First-principles data

Crystal, Space group, Case, Method, Result
chromium iron aluminum antimonide CrFeAlSb, "P21, #4", uniaxial [001] strain of +2%, DFT (PBE), mean atomic volume 16 Å^3/atom
VSSe, P-6m2, "+2% biaxial strain in the (0001) plane, other dimensions held", PBE+D3(BJ), N(E) within ~0.2 eV of EF 0.438 states/eV per atom; spin polarization P close to the Fermi level -39.38 %; highest spin moment of any atom 0.840 Bohr magnetons; strain energy 7.991 meV per atom; average in-plane stress (tensile positive) 3.799 GPa